DFT results

low-density non-crystalline InGaZnO4 (mass density 5.53 g/cm³), O atom (neighbours Zn at 2.00 Å (which has 4 O), Zn at 2.06 Å (5 O), Zn at 2.12 Å (4 O), In at 2.17 Å (6 O); 3.56 Å from the defect) at an O vacancy holding one H (charge 0; as H on metal; the missing O was bonded to 1 In, 1 Ga and 2 Zn; nearest metals Ga at 1.9 Å, Zn at 2.0 Å, In at 2.2 Å, Zn at 2.7 Å and Ga at 3.5 Å) by LAK on r2SCAN geometries (remark: not checked against measurements; a learned potential made the glass; it may ionize in a larger cell; this form is never the stable one in HSE06) => one-third of the trace of the ¹⁷O hyperfine tensor -99.0 MHz, smallest-magnitude principal component of the oxygen-17 hyperfine interaction -89.0 MHz, ¹⁷O hyperfine tensor eigenvalue of second-largest magnitude -90.0 MHz, largest-magnitude principal value of the ¹⁷O hyperfine tensor -118 MHz